amorphous SiO₂ network, reaction Si-O + HBr → Si-Br + H-O of one molecule with one Si-O bond, one bond selected for low ETS, r = 1.64 Å, CN(attacked Si) = 4 O, CN(leaving O) = 2 Si, θ(Si–O–Si) = 128° by r2SCAN on r2SCAN+rVV10 geometries (remark: barely checked against measurements; a learned potential made the glass; probably about 0.2 eV too low, to judge by coupled cluster on molecules) → transition-state energy (relative to the free gas and the empty glass) 0.88 eV, activation barrier (from the molecule's lowest state beside the bond) 0.89 eV
OH- and NH-terminated β-Si₃N₄(0001) (6.0 OH/nm², 6.0 NH/nm²), reaction N-H* + MoOF4 → N-MoOF3* + HF, surface cell area 1.50 nm² by r2SCAN+rVV10 (remark: this method missed its lab check on barriers; a lower path may exist; the slab has a lower form) → transition-state energy (relative to the separated reactants) 1.05 eV